Computed values

CaAu₃Zn₃ in #176, (11-20) surface, 8.3 Å thick layer | HSE06 (remark: doubtful) | density of states within about 0.2 eV of the Fermi level: 0.271 states/eV per atom
BaRh₆Si₄ in #187, Ga-for-Si substitution (Ga_Si) (9-fold site), substituted fraction x = 1/12 | optB88-vdW | density of states within about 0.4 eV of the Fermi level: 0.419 states/eV per atom
Ba₃Cu₂Fe₂O₅Se₂ in #69 | HISS (remark: not the ground state) | density of states within about 0.4 eV of the Fermi level: 0.008 states/eV per atom | largest spin moment on one atom: 4.124 μB
InAl5As2Sb4 in P3m1, Sn substituting for Sb (site 3 of 4), 1 in 12 | r2SCAN+SOC (remark: doubtful: it includes the strain energy of another functional's geometry) | substitution energy: 1.20 eV
Pd₂AuCu₂, slab model of the (001) surface, t_film ≈ 9 Å, surface ∥ parent {110}_tet, Ni replacing the outermost Pd | HSEsol | theoretical band gap: 0.00 eV
Fe₂Co₃PtNi₂ in #65 | vdW-DF-cx (remark: doubtful: it includes the strain energy of another functional's geometry) | formation energy: -0.05 eV/atom
Tl₅Br₄I in #139, (110) surface, 13.3 Å thick layer | BEEF-vdW | electron affinity: 2.83 eV
CaMnNiP₂ in #119, (100) surface, 3.8 Å thick layer | PBEsol+DMFT | theoretical band gap: 0.00 eV
Sc₄Co₂Au in #166 | PET-OMat-S (machine-learned potential) | elastic constant C44: 45.67 GPa | Poisson's ratio (Hill average): 0.347 | longitudinal speed of sound in a polycrystal: 4.558 km/s | transverse speed of sound in a polycrystal: 2.205 km/s | elastic Debye temperature: 280.0 K
YScSb2 in P-3m1, (11-20) surface, 12.6 Å film | r2SCAN+SOC | theoretical band gap: 0.00 eV
Rh₂Ni₅Al₇ in #10, neutral Ni-on-Al antisite (Ni_Al) (site 4 of 4), supercell of 28 atoms | LDA | density of states within about 0.4 eV of the Fermi level: 0.506 states/eV per atom
WPdNi₆ in #123, neutral Pd vacancy (V_Pd), supercell of 32 atoms | PBEsol | density of states within about 0.4 eV of the Fermi level: 1.157 states/eV per atom | spin polarisation near the Fermi level: -7.54 % | net spin moment of the cell: 1.546 μB | largest spin moment on one atom: 0.236 μB
BaSrCa₂Zn₂N₄ in #38 | AM05 | volume: 18.4 Å³/atom
Sr2LaCoMnO7 in I4mm, neutral Sr vacancy (9-fold site), 48-atom cell | PBEsol | mean outward shift of the defect site's first shell of neighbours: 0.089 Å | largest shift of a host atom: 0.129 Å
MgAuBiTe₃ in #11 | SevenNet-0 (machine-learned potential) (remark: without LO-TO splitting) | highest zone-center phonon frequency: 216 cm-1
Ta₂TiC₃ in #164, neutral Ta vacancy (V_Ta) (site 2 of 2), supercell of 48 atoms | HSE12 | density of states within about 0.4 eV of the Fermi level: 0.183 states/eV per atom
YPdNiIn in #216, (110) surface, 7.0 Å thick layer | PBEsol | work function: 3.73 eV
TaPd in P4/nmm, Sb substituting for Ta, 1 in 16 | PBEsol | density of states within about 0.4 eV of the Fermi level: 0.530 states/eV per atom
ScZrP₂ in #166, (11-20) surface, 3.7 Å thick layer | r²SCAN | surface energy: 1.48 J/m2
double perovskite Ba₂LuSbO₆, neutral Sb vacancy (V_Sb), supercell of 40 atoms | r²SCAN | theoretical widest gap near the Fermi level: 2.837 eV | theoretical gap between filled and empty levels: 0.000 eV
Zr₆AlN in #148 | PET-OMAD-S (machine-learned potential) | elastic constant C44: 39.29 GPa | Poisson's ratio (Hill average): 0.327 | longitudinal speed of sound in a polycrystal: 5.061 km/s | transverse speed of sound in a polycrystal: 2.566 km/s | elastic Debye temperature: 319.3 K
Al₄SnSiTe₂ in #82 | r²SCAN | formation energy: -0.17 eV/atom
GaAl₃As₃Bi in #160 | GFN1-xTB (tight binding) | bulk modulus: 49 GPa
AuCoO₂ in #166, (11-20) surface, 4.3 Å thick layer | HSE06 | electron affinity: 4.30 eV